Q: What does GGA-PBE give for Ag$_3$Cu$_3$Sn$_2$ [No. 6]?
A: The lowest optical phonon frequency at Γ (imaginary shown as negative) is 73.33 cm⁻¹.